Simulation summary

When CuO4Tc (Fd-3m, cubic) is calculated with r2SCAN+U+rVV10, the K0 is 90 GPa.
We ran DFT (r2SCAN) on C2Hf9N8 (P-1, triclinic) and found that its K0 is 247 GPa.
We ran DFT (r2SCAN) on Ti2Hg2N (P-3m1) and found that its K0 is 127 GPa.
We ran DFT (r2SCAN) on Ta6Nb2PS (P4mm) and found that its K0 is 134 GPa.
When HfNb3Se2 (Cm) is calculated with r2SCAN+rVV10, the K0 is 100 GPa.
When LaSrTe2 (P4/mmm, tetragonal) is calculated with r2SCAN+rVV10, the K0 is 48 GPa.
When Rh3Ru2 (P-3m1, trigonal) is calculated with DFT (r2SCAN), the K0 is 302 GPa.
We ran r2SCAN+rVV10 on FGaLa (R-3m, rhombohedral) and found that its K0 is 82 GPa.
We ran DFT (r2SCAN) on Cu5N18Zr12 (P-62m, hexagonal) and found that its K0 is 179 GPa.
We ran DFT-PBEsol on Lu2O2Te (Amm2, orthorhombic) and found that its K0 is 92 GPa.
We ran DFT (r2SCAN) on GaN3O2P2 (Pbam, orthorhombic) and found that its K0 is 220 GPa.
When AtCu (F-43m, cubic) is calculated with r2SCAN+rVV10, the K0 is 42 GPa.
We ran DFT (r2SCAN) on ordered Hf0.5Zr0.5Ni (Pmma, orthorhombic) and found that its K0 is 155 GPa.
We ran r2SCAN+rVV10 on CuF18Nb3 (R-3, rhombohedral) and found that its K0 is 23 GPa.
When Hg3O2Cl2 (P21/c) is calculated with r2SCAN+rVV10, the K0 is 27 GPa.
We ran DFT (r2SCAN) on Fe6CoZn (P4/mmm) and found that its K0 is 168 GPa.
When C2SbTi3 (P63/mmc, hexagonal) is calculated with DFT (r2SCAN), the K0 is 170 GPa.
We ran DFT (r2SCAN) on Bi2O4Ti5 (I4/mmm, tetragonal) and found that its K0 is 69 GPa.
When F2Hf8O15 (C2/c, monoclinic) is calculated with DFT (r2SCAN), the K0 is 184 GPa.
We ran r2SCAN+rVV10 on AsSi5V3 (C2, monoclinic) and found that its K0 is 182 GPa.
When C8Nb6Sc3 (P-31m, trigonal) is calculated with DFT (r2SCAN), the K0 is 223 GPa.
When CaMgPt6 (Fm-3m, cubic) is calculated with DFT (r2SCAN), the K0 is 181 GPa.
We ran DFT (r2SCAN) on CoSbTi (P-62m, hexagonal) and found that its K0 is 141 GPa.
When AlMg2Te4Tl (I-42m, tetragonal) is calculated with r2SCAN+rVV10, the K0 is 29 GPa.
We ran DFT (r2SCAN) on Si4Zr5 (P63/mcm, hexagonal) and found that its K0 is 135 GPa.
We ran DFT (r2SCAN) on AsNiZn (Pnma, orthorhombic) and found that its K0 is 116 GPa.
We ran DFT (r2SCAN) on AcCaGe3 (Cmcm, orthorhombic) and found that its K0 is 59 GPa.
We ran DFT (r2SCAN) on B6C4Hf3Ta2W2 (P-6m2, hexagonal) and found that its K0 is 297 GPa.
We ran r2SCAN+rVV10 on AcCuSTe (P21/c, monoclinic) and found that its K0 is 65 GPa.
When O9Sc2Ti3 (C2/c, monoclinic) is calculated with DFT (r2SCAN), the K0 is 191 GPa.
When BaIPt (Pnma, orthorhombic) is calculated with r2SCAN+rVV10, the K0 is 36 GPa.
When InSCl (R3m) is calculated with r2SCAN+rVV10, the K0 is 29 GPa.